DFT results

According to r2SCAN, Cu6GaSi in P-6m2 has a width of the energy range where the principal components of Re ε differ in sign of 0.00 eV.
At the r2SCAN level, Cu5Si in Cmmm shows a width of the energy range where the principal components of Re ε differ in sign of 0.00 eV.
At the r2SCAN level, Cu13Al3 in Amm2 shows a width of the energy range where the principal components of Re ε differ in sign of 0.00 eV.
At the r2SCAN level, TaPd6Ga in P4/mmm shows a width of the energy range where the principal components of Re ε differ in sign of 0.00 eV.